DFT results

Calculations on NaCu3ZrS4 (sodium copper zirconium sulfide) [P-43m, no. 215] with r2SCAN+rVV10 yield a density of 3.85 g/cm³, an energy above competing phases of 138 meV/atom and a cohesive energy of 4.42 eV/atom. With DFT-r2SCAN, we obtain for Gd2LuGaO6 (gadolinium lutetium gallium oxide) [Cmc21, no. 36] a largest atomic moment of 6.83 μB, a magnetisation of 0.00 T and a lead of parallel spins over the best other order of -1 meV per magnetic atom. With DFT-PBEsol, we obtain for GaMo2O6 (gallium molybdenum oxide) [P42/mnm, no. 136] a density of 6.27 g/cm³ and a states at Fermi level of 0.34 per eV per atom. Calculations on W2FeB2 (tungsten iron boride) [P4/mbm, no. 127] with DFT-r2SCAN yield a density of 14.06 g/cm³, an energy above competing phases of -26 meV/atom, a cohesive energy of 6.97 eV/atom and a states at Fermi level of 0.35 per eV per atom. Calculations on ordered K0.25Li0.75I [Pmn21, no. 31] with DFT-r2SCAN yield a net magnetic moment of 0.00 μB per atom. With DFT-r2SCAN, we obtain for TlIF6 [P1, no. 1] a net magnetic moment of 0.00 μB per atom. With r2SCAN+rVV10, we obtain for Tl2PdI4Br2 [Pc, no. 7] a volume of 33.5 Å³ per atom. Calculations on CaNi4Cu intermetallic [P-6m2, no. 187] with DFT-r2SCAN yield a computed band gap of 0.00 eV. With r2SCAN+rVV10, we obtain for K2PoTe2 [Cmce, no. 64] a formation energy of -0.85 eV per atom. Calculations on Er2NiSb2 (erbium nickel antimonide) [R3m, no. 160] with DFT-r2SCAN yield a density of 8.83 g/cm³, an energy above competing phases of 7 meV/atom and a states at Fermi level of 0.09 per eV per atom. With DFT-r2SCAN, we obtain for WMoC (tungsten molybdenum carbide) [Pmn21, no. 31] a density of 13.01 g/cm³, a cohesive energy of 7.14 eV/atom and a states at Fermi level of 0.518 per eV per atom. With r2SCAN+rVV10, we obtain for ordered K0.5Li1.5S [P4/nmm, no. 129] (gap: HSE06, wavelength: 589, thickness: 500) a computed Kane energy of the transition across the least direct gap of 0.00 eV. With PBE+U, we obtain for Sr2NiIrO6 (strontium nickel iridium oxide) [C2/m, no. 12] a largest atomic moment of 1.73 μB, a magnetisation of 0.00 T and a lead of parallel spins over the best other order of -32 meV per magnetic atom. With r2SCAN+U, we obtain for RbKMnCl5 (rubidium potassium manganese chloride) [Pmmm, no. 47] a volume of 29.9 Å³ per atom. Calculations on Sr2Ni3O6 (strontium nickel oxide) [R-3c, no. 167] with r2SCAN+U (remark: the magnetic order is undecided) yield a largest atomic moment of 1.68 μB, a magnetisation of 0.00 T and a lead of parallel spins over the best other order of 0.0 meV per magnetic atom. Calculations on RuBeP (ruthenium beryllium phosphide) [P4/nmm, no. 129] with DFT-r2SCAN yield a net magnetic moment of 0.00 μB per atom.